Calculated properties

According to r²SCAN, Ca₄Mg₃₁Al₆ (P321) has a ρ_calc of 1.91 g/cc, a decomposition energy ΔE_d (compound minus competing phases) of 35 meV atom⁻¹, a crystal binding energy relative to isolated atoms of 2.08 eV/atom and a DOS at E_F of 0.41 per eV per atom. At the r²SCAN level, CaV₃Sb₄ (Fmmm) shows a ρ_calc of 6.55 g/cc, a decomposition energy ΔE_d (compound minus competing phases) of 56 meV atom⁻¹, a crystal binding energy relative to isolated atoms of 3.71 eV/atom and a DOS at E_F of 0.44 per eV per atom.